With r2SCAN, we obtain for the (100) surface of tetragonal Rb2CuAuCl2Br4 (No. 139) (7.4 Å thick film) an electron affinity of 5.2 eV.
Calculations on the (11-20) surface of LaCuS2 (P3m1) (10.1 Å film) with TASK yield an electron affinity of 1.6 eV.
With HSE12, we obtain for the (010) surface of Ga4NP2As (Cm) (7.4 Å film) an electron affinity of 3.5 eV.
Calculations on a two-dimensional structure of monoclinic Pt3TiTeSe7 (No. 8) (2-layer slab) with r2SCAN+D3(BJ) (remark: doubtful) yield an electron affinity of 5.4 eV.
Calculations on the (001) surface of tetragonal indium arsenide (InAs) (No. 136) (8.6 Å thick film) with PBEsol+D3(BJ) yield an electron affinity of 4.3 eV. As measured, InAs (F-43m) has an electron affinity of 4.9 eV (300 K).
Calculations on a two-dimensional structure of InSiTe3 with PBEsol+D3(BJ) yield an electron affinity of 4.4 eV.
With HSE06, we obtain for the (100) surface of ZrMoO4 (Cmmm) (13.4 Å film) (remark: doubtful) an electron affinity of 4.9 eV.
With HSE12s, we obtain for the (110) surface of tetragonal aluminum nitride (AlN) (No. 136) (5.6 Å thick film) an electron affinity of 3.8 eV. When AlN (P63mc) is measured, the electron affinity is 1.9 eV.
Calculations on the (110) surface of tetragonal Mg2SSe (No. 122) (12.3 Å thick film) with HSE06 yield an electron affinity of 3.0 eV.
Calculations on the (110) surface of ScSeS (C2/m) (14.5 Å film) with vdW-DF3-opt2 yield an electron affinity of 3.8 eV.
Calculations on the (110) surface of orthorhombic InGaAlP3 (No. 36) (11.6 Å thick film) with r2SCAN yield an electron affinity of 3.7 eV.
With PBEsol, we obtain for the (100) surface of Cs4TeHI (I4mm) (8.5 Å film) an electron affinity of 1.8 eV.
With MS-B86bl, we obtain for a two-dimensional structure of monoclinic Nb2Mo2S3Se5 (No. 8) (2-layer slab) (remark: doubtful) an electron affinity of 5.6 eV.
Calculations on the (001) surface of rutile HfO2 (P42/mnm) (9.6 Å film) with PBEsol yield an electron affinity of 2.1 eV. As measured, HfO2 (phase not stated) has an electron affinity of 2.7 eV.
With SCAN+rVV10, we obtain for the (010) surface of monoclinic Y4SnTe4 (No. 12) (4.3 Å thick film) an electron affinity of 4.0 eV.
Calculations on the (001) surface of RaPo (Fm-3m) (14.6 Å film) with HSE12 yield an electron affinity of 2.2 eV.
With PBEsol+D3(BJ), we obtain for a (001) film of CuBiO3 (about 13 Å thick (on the ordered crystal's own axes), with P for the outermost Bi) an electron affinity of 6.6 eV.
Calculations on the (100) surface of monoclinic CsRb4F5 (No. 12) (5.8 Å thick film) with HSE06 yield an electron affinity of 1.2 eV.
With PBEsol, we obtain for the (11-20) surface of Eu2PBr (R-3m) (4.2 Å film) an electron affinity of 2.4 eV.
With optB86b-vdW, we obtain for the (110) surface of cubic silver astatide (AgAt) (No. 216) (11.7 Å thick film) (remark: doubtful: the cells may differ in a second way, such as a distortion that only some of them made, so their differences needn't come from the stated change) an electron affinity of 4.8 eV.
With HSE06, we obtain for the (010) surface of monoclinic ZnGePAs (No. 9) (15.7 Å thick film) an electron affinity of 4.4 eV.
Calculations on the (010) surface of monoclinic ZnBi2O4 (No. 12) (3.4 Å thick film) with r2SCAN+rVV10 yield an electron affinity of 3.5 eV.
With HSE06, we obtain for the (11-20) surface of SrHOBr (P63mc) (6.2 Å film) an electron affinity of 1.6 eV.
Calculations on the (11-20) surface of trigonal K2AgCoH6 (No. 164) (11.2 Å thick film) with HLE17 yield an electron affinity of 2.6 eV.